Calculated properties

Compound & Space group & Functional & Remark & E$_f$ [eV per atom] \\
\hline
tetragonal Al$_4$Mo & I4/m & DFT-LDA & doubtful: it includes the strain energy of another functional's geometry & -0.22 \\
rhombohedral O$_6$Ti$_3$Y & R3 & MACE-MPA-0 (machine-learned potential) & - & -3.13 \\